First-principles data

Within r²SCAN, neutral V_Sb (site 6 of 7) in indium aluminum antimonide InAl6Sb7 [R3m, No. 160] (42 atoms/cell) (remark: doubtful) is found to have a net spin magnetization integrated over the cell of 0.333 μ_B and a maximum local spin moment of 0.062 μ_B.
Within optPBE-vdW, Li substituting for Al in chalcopyrite AgAlSe2 [I-42d] (1 in 8) (remark: doubtful: the moment doesn't fit the electron count, so bands are partly filled on this k-mesh) is found to have a net spin magnetization integrated over the cell of 1.49 μ_B and a maximum local spin moment of 0.100 μ_B.
Within r2SCAN+D3(BJ)-ATM, neutral V_Cd (site 4 of 4) in magnesium cadmium zinc sulfide MgCd4Zn3S8 [Pm, No. 6] (32 atoms/cell) (remark: doubtful: the moment doesn't fit the electron count, so bands are partly filled on this k-mesh) is found to have a net spin magnetization integrated over the cell of 1.858 μ_B and a maximum local spin moment of 0.324 μ_B.
Within r2SCAN+rVV10, Se_Al in 2H delafossite copper aluminum oxide (1 of 8 replaced) is found to have a net spin magnetization integrated over the cell of 1 μ_B and a maximum local spin moment of 0.405 μ_B.
Within r²SCAN, Ti_Ta in potassium tantalum bismuth oxide K4Ta3BiO12 [Im-3m, No. 229] (1 of 6 replaced) (remark: doubtful) is found to have a net spin magnetization integrated over the cell of 0.332 μ_B and a maximum local spin moment of 0.027 μ_B.
Si_O (site 1 of 2) in calcium nickel oxide CaNi4O8 [R-3m, No. 166] (1 of 16 replaced) was studied in r2SCAN+rVV10, where its net spin magnetization integrated over the cell equals 8.027 μ_B and its maximum local spin moment equals 1.531 μ_B.
Within PBEsol, Re_Ga in hexagonal YGaO3 [P63cm, No. 185] (1 of 6 replaced) (remark: doubtful: the moment doesn't fit the electron count, so bands are partly filled on this k-mesh) is found to have a net spin magnetization integrated over the cell of 3.5 μ_B and a maximum local spin moment of 1.665 μ_B.
Within r2SCAN+rVV10, B_Si in Cu2MnSiSe4 [I-42m, No. 121] (1 of 4 replaced) is found to have a net spin magnetization integrated over the cell of 19 μ_B and a maximum local spin moment of 4.379 μ_B.